monoclinic Ga2AlSb3 (#12), +1% biaxial strain in the (001) plane by PET-OMat-S (machine-learned potential) => average volume per atom 24.1 Å^3/atom
hexagonal Ru4GeSi (#187) by DFT-PBE => magnetic moment 0.26 Bohr magnetons per atom